DFT results

Formula	Case	Functional	Remark	Result
In at the Cu(111)/Ta-terminated rock-salt TaN(111) coincidence interface	substitutional at the most loosely packed Cu site, 0.72 nm² per solute, 13:9 supercell matching, rotation 13.9°, in-plane strain in TaN of -2.3% and -2.3%	r2SCAN meta-GGA	not checked against measurements; an idealized interface, with no sites tried inside the TaN; the partner has distorted	segregation energy from a substitutional site in bulk Cu (negative if bound) -0.14 eV
amorphous In-Ga-Zn-O (In:Ga:Zn = 1:2:1)	Ga atom (bonded to 5 O; to 4 O without the defect; 1.94 Å from the defect) at an O vacancy (charge +2; the missing O was bonded to 1 In and 2 Ga; nearest metals In at 1.8 Å, Ga at 1.9 Å, Ga at 2.2 Å, Ga at 3.5 Å and Zn at 3.7 Å)	LAK on r²SCAN geometries	such values missed their lab check; a learned potential made the glass; includes a lasting rearrangement of the glass	quadrupole coupling C_Q of ⁷¹Ga 19.8 MHz
aqueous [Al(C2H5O7P2)(OH)(H2O)3]⁻	octahedral, singlet, ligand bound by 2 phosphoryl O, protonated at alcohol O and phosphoryl O; ligand, in any protonation state: 1-hydroxyethane-1,1-diphosphonate	ωB97M-V/SMD//B3LYP-D4 with no outer waters	-	lowest Wiberg bond order from Al to the ligand's phosphoryl O 0.44; highest Wiberg bond order from Al to the ligand's phosphoryl O 0.46; Wiberg bond order from Al to hydroxide 0.49; lowest Wiberg bond order from Al to water 0.32; highest Wiberg bond order from Al to water 0.34
3C-SiC (F-43m) with Sb on 3.12% of the C sites (1.5×10²¹ cm⁻³)	periodic array of neutral dopants, at the undoped r2SCAN lattice, no spin-orbit coupling	TASK on r²SCAN geometries	not checked against measurements	shift on doping of the lowest level into which the valence band edge splits -0.492 eV; spectral weight of the lowest level into which the valence band edge splits 43 %; shift on doping of the second-lowest level into which the valence band edge splits 0.441 eV; spectral weight of the second-lowest level into which the valence band edge splits 53 %
gas-phase electron-impact dissociative ionization Sn(SiH$_{3}$)$_{4}$ + e⁻ → SiH$_{3}$⁺ + Sn(SiH$_{3}$)$_{3}$ + 2e⁻	-	CCSD(T)//ωB97X-D3(BJ)	not checked against measurements	thermochemical threshold energy at 0 K 10.84 eV
gas-phase DI channel e⁻ + B$_{2}$Br$_{4}$ → 2e⁻ + BBr$_{2}$BBr⁺ + Br	parent molecule: diboron tetrabromide	B2GP-PLYP-D3(BJ)//ωB97X-D3(BJ)	not checked against measurements	thermochemical threshold energy at 0 K 11.28 eV
H atom transfer from adsorbed HCHO to the Si-terminated NiSi$_{2}$(111) surface, leaving HCO*	-	harmonic transition-state theory on rev-vdW-DF2	this method missed its lab check on barriers	log10 of the forward rate constant in s⁻¹ (200 °C) -0.2; log10 of the forward rate constant in s⁻¹ (300 °C) 2.1; log10 of the forward rate constant in s⁻¹ (400 °C) 3.7; log10 of the backward rate constant in s⁻¹ (300 °C, per site at unit coverages) 6.1; log10 of the reaction probability per collision from the gas (300 °C) -2.9
Y-doped wurtzite GaN with Y on 16.7% of cation sites	ε = +3% (biaxial), (0001) film, Ga$_{40}$Y$_{8}$N$_{48}$ SQS supercell, collective wurtzite-to-wurtzite inversion via the layered-hexagonal geometry	r²SCAN+rVV10	this method missed its lab check; real films switch at far lower fields	intrinsic coercive field from the path's steepest slope (forward) 27.8 MV/cm; intrinsic coercive field from the path's steepest slope (backward) 28.0 MV/cm
the aqueous equilibrium [Si(C2H4NO2)(OH)4]⁻ + H2O ⇌ [Si(C2H4NO2)(OH)5]²⁻ + H⁺	ligand, in any protonation state: glycinate	ωB97M-V/SMD//B3LYP-D4 with no outer waters and a literature proton hydration energy	this method missed its lab check; the method's mean absolute error on like measurements is 4.1 log units	pKa at 25 °C 21.6; standard Gibbs energy of reaction at 25 °C 123.2 kJ/mol
a free-standing (110) film of 6 cation layers cut from tetragonal (P42/nmc) ZrO2	indexed on a 3.6 × 3.6 × 5.2 Å cell, with 2 HCl taken up on each face per 26 Å² cell	HSE06 on r²SCAN+rVV10 geometries	not checked against measurements	energy of the crystal that it was cut from relative to the bulk monoclinic (P21/c) phase 95.3 meV per cation
vacancy-compensated Sr-doped Pca2₁ ZrO$_{2}$, Sr on 9.38% of cation sites and vacancies on 4.69% of O sites	0 GPa, Zr$_{29}$Sr$_{3}$O$_{61}$ quasirandom supercell, single configuration, single domain, 1-axis on the long axis, 3-axis on the polarization vector as defined from cubic fluorite	DFT (PBEsol)	not checked against measurements	piezoelectric constant d33 -4.4 pm/V; piezoelectric constant d31 5.4 pm/V; piezoelectric constant d32 -3.6 pm/V; piezoelectric constant d15 7.1 pm/V; piezoelectric constant d24 13.1 pm/V; piezoelectric constant d33,f of a clamped film (along c) -3.77 pm/V
amorphous InGaZnO4	In atom (with a share of the trapped electrons; neighbours O at 2.15, 2.15, 2.22, 2.23 and 2.50 Å; nearest metal In at 2.98 Å; 2.0 Å from the defect) at an O vacancy holding one H (charge -1; as H on metal; the missing O was bonded to 2 Ga and 1 Zn; nearest metals In at 2.0 Å, In at 2.1 Å, In at 2.4 Å, Ga at 2.8 Å and Ga at 3.5 Å)	LAK on r²SCAN geometries	such values missed their lab check, which had only other elements; a learned potential made the glass; it may ionize in a larger cell; metals trap two of the electrons, and in HSE06 such forms are almost never as stable as charge +1	quadrupole coupling C_Q of ¹¹⁵In 160 MHz; field-gradient asymmetry η 0.72